3C-SiC [#216], Sr_Si by HSE06 → distance between Sr and its nearest neighbor C in the -1 charge state 2.27 Å, Sr off-site displacement, q = -1 0.22 Å, distance between Sr and its nearest neighbor C in the -2 charge state 2.30 Å, Sr off-site displacement, q = -2 0.02 Å
amorphous SiO2 with 4.1 OH per nm², bis(cyclopentadienyl)cobalt adsorbed on a full inhibitor layer of acetic acid (bound by AcOH + OH* → C2H3O2* + H2O; 3.4 per nm²), less one molecule per cell,, 1.45 nm² cell, gas at 10 Pa by transition-state theory on HSE06-D3(BJ)//r2SCAN+rVV10 (remark: not checked against measurements; one patch of a glass that a learned potential made; the slab has a lower form; with estimated vibrations) → log10 of the equilibrium fractional coverage by the intact molecule at 250 °C, ignoring reactions -6.5
heavily B-doped Si3Ge (P-4m2) with 0.694% substitution on the Si sublattice (2.5×10²⁰ cm⁻³), ordered alloy, periodic array of neutral dopants, site beside 4 Si, at the undoped r2SCAN lattice, site symmetry -42m, no spin-orbit coupling by r²SCAN (remark: not checked against measurements; another form is close in energy, and other methods may prefer it) → ΔE_VBM (doped minus undoped, host cores aligned) 0.033 eV, spectral weight retained by the valence band edge 99 %, atom-projected weight of B at the valence band edge EV 0.9 %, conduction-band shift ΔEc relative to the undoped crystal, aligned at the host cores 0.010 eV, spectral weight retained by the conduction band edge 100 %, fraction of the conduction band edge state on boron 0.0 %
c-Si, Cl_i, N↑ − N↓ equivalent to 0 μB at q = +1 and 1 μB at q = 0 by r²SCAN (remark: depends on the cell's size) → offset ΔQ of the potential energy curve minima for charge states +1 and 0 0.50 amu^½ Å, maximum atomic displacement between charge states +1 and 0 0.04 Å